DFT results

elementary step (CH3)3CNH2* → CH3C(CH2)(CH3)NH2* + H* on C2H5-covered Ru(0001) with 4.9 preadsorbed C2H5 per nm², 1.02 nm² cell by harmonic transition-state theory on r2SCAN+rVV10//rev-vdW-DF2 (remark: the same calculation in rev-vdW-DF2 missed its lab check on clean surfaces' barriers; the layer has a lower arrangement that the search missed; the layer rearranges into a higher form than its reference, and a lower one may exist; the search may have missed a lower arrangement of the layer; any barrier to entering the layer is left out; may be too fast, as any rise to the separated fragments isn't counted) -> log10 of the reaction probability per collision from the gas (300 °C, if the layer doesn't block it) -5.4